Computed values

Ti2NiCu (P21/m) (+1.5% uniaxial strain along [001]) was studied in PBE, where its electronic DOS in a window of about ±0.2 eV centered on the Fermi energy equals 0.661 states/eV per atom.
Within r2SCAN, In2GaAsBi2 (P3m1) (at 2 GPa) is found to have an electronic DOS in a window of about ±0.2 eV centered on the Fermi energy of 0.048 states/eV per atom.
Within PBE, In$_{2}$O (No. 224) is found to have an electronic DOS in a window of about ±0.2 eV centered on the Fermi energy of 0.530 states/eV per atom.
Within PBEsol, CuNi3Zn4 (I4/mmm) (+1.6% biaxial strain in the (001) plane, other dimensions held) is found to have an electronic DOS in a window of about ±0.2 eV centered on the Fermi energy of 0.409 states/eV per atom, a strain energy E$_{s}$ of 5.987 meV per atom and an avg. in-plane stress (+ = tension) of 4.927 GPa.
Within vdW-DF-cx, GaPtLi$_{2}$ (No. 216) is found to have an electronic DOS in a window of about ±0.2 eV centered on the Fermi energy of 0.347 states/eV per atom and a mean Fermi speed of 8.435 10⁵ m/s.
Within PBEsol, CoMoSi$_{2}$ (No. 123) is found to have an electronic DOS in a window of about ±0.2 eV centered on the Fermi energy of 0.755 states/eV per atom and a mean Fermi speed of 3.478 10⁵ m/s.
TaSi$_{4}$C$_{3}$Ge$_{2}$ (No. 156) was studied in optB86b-vdW, where its electronic DOS in a window of about ±0.2 eV centered on the Fermi energy equals 0.300 states/eV per atom.
Within PBEsol, SbTaP2I2 (P-6m2) (1 GPa) is found to have an electronic DOS in a window of about ±0.2 eV centered on the Fermi energy of 0.422 states/eV per atom.